Calculated properties

fcc Ca [Fm-3m] by DFT-r2SCAN => mass density 1.55 g/cm3, energy relative to the most stable decomposition products 0 meV/atom, cohesion energy 2.09 eV per atom, density of states at the Fermi level 1.24 per eV per atom [experiment: density 1.58 g/cm³ (specific gravity relative to water), cohesive energy 178 kJ/mol]